Simulation summary

Task: estimate the DD-r²SCAN result for a H interstitial defect complexed with a substitutional Zn impurity at the Ga site in monoclinic gallium oxide (energetically preferred configuration in each charge state) (remark: the supercell may bias an open shell's anisotropy; not checked against measurements).
Answer: slope of the formation energy with tensile biaxial strain in the (001) plane (charge +1, Fermi level at the valence band top) -92 meV/% and slope of the formation energy with tensile strain under uniaxial stress along [100] (charge +1, Fermi level at the valence band top) -50 meV/%

Task: estimate the DD-r²SCAN result for a substitutional Y impurity at the Al site complexed with a substitutional Hf impurity at the Al site in alpha-alumina (energetically preferred configuration in each charge state) (remark: the supercell may bias an open shell's anisotropy; not checked against measurements).
Answer: slope of the formation energy with tensile biaxial strain in the (001) plane (charge 0) -856 meV/% and slope of the formation energy with tensile strain under uniaxial stress along [100] (charge 0) -302 meV/%

Q: What does hybrid DFT (HSE06) give for a substitutional Nb impurity at the Hf site complexed with a substitutional N impurity at the O site in baddeleyite-type hafnium oxide (energetically preferred configuration in each charge state) (remark: the pair may not be bound; the supercell may bias an open shell's anisotropy; not checked against measurements)?
A: The slope of the formation energy with tensile biaxial strain in the (001) plane (charge -2, Fermi level at the valence band top) is -123 meV/% and the slope of the formation energy with tensile strain under uniaxial stress along [100] (charge -2, Fermi level at the valence band top) is -111 meV/%.

Q: What does DFT (r2SCAN) give for C on N's site next to Mg on Si's site in β-Si3N4 [P63/m] (in its lowest form at each charge) (remark: the supercell may bias an open shell's anisotropy; not checked against measurements)?
A: The slope of the formation energy with tensile biaxial strain in the (001) plane (charge 0) is -372 meV/%, the slope of the formation energy with tensile strain under uniaxial stress along [100] (charge 0, minimum over orientations) is -152 meV/% and the slope of the formation energy with tensile strain under uniaxial stress along [100] (charge 0, maximum over orientations) is -43 meV/%.

Q: What does hybrid DFT (HSE06) give for Y on Hf's site next to interstitial H in HfZrO4 [Pc] (an ordered alloy, in its lowest form at each charge) (remark: the supercell may bias an open shell's anisotropy; not checked against measurements)?
A: The slope of the formation energy with tensile biaxial strain in the (001) plane (charge +1, Fermi level at the valence band top) is -148 meV/% and the slope of the formation energy with tensile strain under uniaxial stress along [100] (charge +1, Fermi level at the valence band top) is -28 meV/%.

Task: estimate the DFT (r2SCAN) result for a substitutional Sr impurity at the La site complexed with a substitutional Hf impurity at the La site in hexagonal lanthanum oxide (energetically preferred configuration in each charge state) (remark: unreliable, as a carrier is only weakly bound; depends on the cell's size; not checked against measurements).
Answer: slope of the formation energy with tensile biaxial strain in the (001) plane (charge -2, Fermi level at the valence band top) -49 meV/%, slope of the formation energy with tensile strain under uniaxial stress along [100] (charge -2, Fermi level at the valence band top, minimum over orientations) -15 meV/% and slope of the formation energy with tensile strain under uniaxial stress along [100] (charge -2, Fermi level at the valence band top, maximum over orientations) 0 meV/%

Task: estimate the DD-r²SCAN result for a substitutional Y impurity at the Ti site complexed with a substitutional N impurity at the O site in anatase titanium dioxide [I4$_{1}$/amd] (energetically preferred configuration in each charge state) (remark: the supercell may bias an open shell's anisotropy; not checked against measurements).
Answer: slope of the formation energy with tensile biaxial strain in the (001) plane (charge +1, Fermi level at the valence band top) -142 meV/%, slope of the formation energy with tensile strain under uniaxial stress along [100] (charge +1, Fermi level at the valence band top, minimum over orientations) -74 meV/% and slope of the formation energy with tensile strain under uniaxial stress along [100] (charge +1, Fermi level at the valence band top, maximum over orientations) -39 meV/%

Q: What does DD-r²SCAN give for a substitutional Si impurity at the Zr site complexed with a substitutional Si impurity at the Zr site in monoclinic zirconia [P2$_{1}$/c] (energetically preferred configuration in each charge state) (remark: the supercell may bias an open shell's anisotropy; not checked against measurements)?
A: The slope of the formation energy with tensile biaxial strain in the (001) plane (charge +1, Fermi level at the valence band top) is 356 meV/% and the slope of the formation energy with tensile strain under uniaxial stress along [100] (charge +1, Fermi level at the valence band top) is 137 meV/%.

Q: What does hybrid DFT (HSE06) give for a substitutional Fe impurity at the Y site in cubic yttrium oxide [Ia$\bar{3}$] (energetically preferred configuration in each charge state) (remark: the supercell may bias an open shell's anisotropy; not checked against measurements)?
A: The slope of the formation energy with tensile biaxial strain in the (001) plane (charge 0) is 112 meV/%, the slope of the formation energy with tensile strain under uniaxial stress along [110] (charge 0, minimum over orientations) is 31 meV/% and the slope of the formation energy with tensile strain under uniaxial stress along [110] (charge 0, maximum over orientations) is 59 meV/%.

Task: estimate the DD-r²SCAN result for a substitutional Ni impurity at the Hf site in zircon-type hafnium silicate (energetically preferred configuration in each charge state) (remark: the supercell may bias an open shell's anisotropy; not checked against measurements).
Answer: slope of the formation energy with tensile biaxial strain in the (001) plane (charge -1, Fermi level at the valence band top) 130 meV/%, slope of the formation energy with tensile strain under uniaxial stress along [100] (charge -1, Fermi level at the valence band top, minimum over orientations) 41 meV/% and slope of the formation energy with tensile strain under uniaxial stress along [100] (charge -1, Fermi level at the valence band top, maximum over orientations) 82 meV/%